amorphous alumina with a crystalline Os$_3$Pd overlayer, with 2 O/nm² at the interface was studied in r2SCAN with HSE06 band edges (remark: a learned potential made the glass; doubtful), where its p-type SBH equals 3.534 eV. crystalline Nb on amorphous Al2O3 with 4.5 O/nm² between them was studied in r2SCAN with HSE06 band edges (remark: a learned potential made the glass; doubtful), where its p-type SBH equals 4.295 eV. amorphous hafnium oxide with a crystalline yttrium overlayer was studied in r2SCAN with HSE06 band edges (remark: a learned potential made the glass; doubtful), where its p-type SBH equals 4.582 eV. Within r2SCAN with hybrid band edges, the amorphous Mg$_2$Y$_2$O$_5$/4H-SiC interface (remark: a learned potential made the glass) is found to have a VBO (barrier for holes) of 2.528 eV. Within r2SCAN with HSE06 band edges, amorphous zirconia with a Ti$_3$Y overlayer (remark: a learned potential made the glass; doubtful) is found to have a p-type SBH of 4.32 eV. amorphous hafnium oxide with a crystalline Ta$_3$NbN$_4$ overlayer, with 4.5 O/nm² at the interface was studied in r2SCAN with HSE06 band edges (remark: a learned potential made the glass; doubtful), where its p-type SBH equals 2.83 eV. the amorphous B$_{0.8}$Ti$_{0.2}$O$_{1.6}$/gallium nitride interface was studied in r2SCAN with hybrid band edges (remark: a learned potential made the glass), where its VBO (barrier for holes) equals 1.834 eV. the amorphous La$_{0.9}$Sn$_{0.1}$O$_{1.55}$/gallium nitride interface was studied in r2SCAN with hybrid band edges (remark: a learned potential made the glass), where its VBO (barrier for holes) equals 0.354 eV. crystalline Hf3WC4 on amorphous Al2O3 with 2 O/nm² between them was studied in r2SCAN with HSE06 band edges (remark: a learned potential made the glass; doubtful), where its p-type SBH equals 3.371 eV. Within r2SCAN with hybrid band edges, amorphous Ba0.9Lu0.1O1.05 on 4H-SiC (remark: a learned potential made the glass) is found to have a VBO (barrier for holes) of 1.059 eV. amorphous Nb0.7Si0.3O2.35 on 4H-SiC was studied in r2SCAN with hybrid band edges (remark: a learned potential made the glass), where its VBO (barrier for holes) equals 2.584 eV. Within r2SCAN with HSE06 band edges, largely disordered IrMg on amorphous HfO2 with 4.5 O/nm² between them (remark: a learned potential made the glass; doubtful) is found to have a p-type SBH of 3.724 eV.